Computed values

formula, symmetry, system, functional, remark, N_p↑ − N_p↓ in the atom's PAW sphere [electrons]
HfO2, Pca21, "F on O's site next to Sr on Hf's site, charge 0, spin 1/2, on the O site with 3 Hf at a mean 2.10 Å, about C1 symmetry, nucleus: O with 1 O at 2.07 Å, 2 Hf at 2.08 Å and 1 Sr at 2.33 Å, with the most spin", HSE06 hybrid DFT, this charge is never the stable one; the electron may be partly the host's own, 0.510